Computed values

crystal, space group, system, theory, remark, result, expt.
MnAu2Ag, I-4m2, -, GGA-PBEsol, -, density of states within about 0.4 eV of the Fermi energy 0.405 states/eV per atom; spin polarization near EF -30.55 %; maximum site-projected spin moment 4.067 μB, -
HfTiAg2, Cmm2, -, HSE06, -, cell volume per atom 18.3 Å3/atom, -
Cd2OSe, Cmc21, "(100) surface, 3.7 Å film", GGA-PBEsol, -, E_vac − E_VBM 5.85 eV, -
rutile MoO2, -, "(101) surface plane, 7.8 Å slab", vdW-DF2, -, electron work function 4.63 eV, MoO2 (P21/c): work function = 5.9 eV (photoemission spectroscopy)
α-NiMoO4, C2/m, "gallium dopant on a nickel site (GaNi) (site 1 of 2), 1 in every 4 substituted", r²SCAN, -, ΔE_sub -0.57 eV, -
SrCaS4, P4/nbm, -, GGA-PBEsol, -, Hill-averaged shear modulus GH 34.74 GPa; Hill-averaged Young's modulus 86.86 GPa; C11 96.28 GPa; C12 60.69 GPa; C13 27.13 GPa; C33 102.0 GPa, -
SnTe2, P63mc, "I substituting for Te (site 1 of 2), 1 in 16", optB88-vdW, doubtful: it relaxed to a cell whose proportions differ from the given one's by over 8%, density of states within about 0.4 eV of the Fermi energy 0.644 states/eV per atom, -
K2CdSnS4, I-42m, "(001) surface, 13.4 Å film", HSE06, -, E_vac − E_VBM 6.41 eV, -